Simulation summary

La4Ru2Ag (#9)
functional: r²SCAN
Vzz(Ag): 13.1 ×10²¹ V/m²
Ag quadrupolar asymmetry parameter ηQ: 0.75

Mg2Ag5Zn (#55)
functional: r²SCAN
Vzz(Mg): -0.18 ×10²¹ V/m²
Mg quadrupolar asymmetry parameter ηQ: 0.21
absolute value of the nuclear quadrupole coupling constant of magnesium: 0.869 MHz
max. NQR freq. (Mg): 0.258 MHz
Vzz(Zn): 0.52 ×10²¹ V/m²
Zn quadrupolar asymmetry parameter ηQ: 0.23

Au4Zn8Ga (#25)
functional: r²SCAN
Vzz(Ga): 3.76 ×10²¹ V/m²
Ga quadrupolar asymmetry parameter ηQ: 0.31
absolute value of the nuclear quadrupole coupling constant of gallium: 15.5 MHz
max. NQR freq. (Ga): 7.89 MHz

Ti3PN2 (#194)
functional: r²SCAN
Vzz(P): -3.18 ×10²¹ V/m²
P quadrupolar asymmetry parameter ηQ: 0.00
Vzz(N): -0.10 ×10²¹ V/m²
N quadrupolar asymmetry parameter ηQ: 0.00
absolute value of the nuclear quadrupole coupling constant of nitrogen: 0.051 MHz
max. NQR freq. (N): 0.038 MHz

K2LiPaS4 (#10)
functional: r2SCAN+rVV10
Vzz(Li): 0.027 ×10²¹ V/m²
Li quadrupolar asymmetry parameter ηQ: 0.90
absolute value of the nuclear quadrupole coupling constant of lithium: 0.026 MHz
max. NQR freq. (Li): 0.015 MHz
Vzz(Pa): 27.1 ×10²¹ V/m²
Pa quadrupolar asymmetry parameter ηQ: 0.81

Cs2CuScCl6 (#225)
functional: r2SCAN+rVV10
Vzz(Cs): 0.00 ×10²¹ V/m²
Vzz(Cu): 0.00 ×10²¹ V/m²
Vzz(Sc): 0.00 ×10²¹ V/m²
Vzz(Cl): 8.73 ×10²¹ V/m²
Cl quadrupolar asymmetry parameter ηQ: 0.00
absolute value of the nuclear quadrupole coupling constant of chlorine: 17.2 MHz

SmZrF7 (P21)
functional: r²SCAN
Vzz(Zr): 1.87 ×10²¹ V/m²
Zr quadrupolar asymmetry parameter ηQ: 0.77
absolute value of the nuclear quadrupole coupling constant of zirconium: 7.94 MHz
max. NQR freq. (Zr): 2.18 MHz

LiPt2CdH (#123)
functional: r²SCAN
Vzz(H): 0.01 ×10²¹ V/m²

Sc2MoO6 (#136)
functional: r²SCAN
Vzz(Sc): 1.59 ×10²¹ V/m²
Sc quadrupolar asymmetry parameter ηQ: 0.00
absolute value of the nuclear quadrupole coupling constant of scandium: 8.47 MHz
max. NQR freq. (Sc): 1.81 MHz
Vzz(Mo): -3.59 ×10²¹ V/m²
Mo quadrupolar asymmetry parameter ηQ: 0.41

Ba2Pt6GaSn (#12)
functional: r²SCAN
Vzz(Ba): 2.75 ×10²¹ V/m²
Ba quadrupolar asymmetry parameter ηQ: 0.36
absolute value of the nuclear quadrupole coupling constant of barium: 15.7 MHz
max. NQR freq. (Ba): 8.02 MHz
Vzz(Ga): -10.9 ×10²¹ V/m²
Ga quadrupolar asymmetry parameter ηQ: 0.04

Hf4NbC4 (#87)
functional: r²SCAN
Vzz(Hf): 13.8 ×10²¹ V/m²
Hf quadrupolar asymmetry parameter ηQ: 0.11
absolute value of the nuclear quadrupole coupling constant of hafnium: 1124 MHz
max. NQR freq. (Hf): 241 MHz
Vzz(Nb): 20.5 ×10²¹ V/m²
Nb quadrupolar asymmetry parameter ηQ: 0.00

WNiIr2 (Pmmm)
functional: r²SCAN
Vzz(W): 12.0 ×10²¹ V/m²
W quadrupolar asymmetry parameter ηQ: 0.89
Vzz(Ni): -3.34 ×10²¹ V/m²
Ni quadrupolar asymmetry parameter ηQ: 0.79
absolute value of the nuclear quadrupole coupling constant of nickel: 13.1 MHz
max. NQR freq. (Ni): 7.20 MHz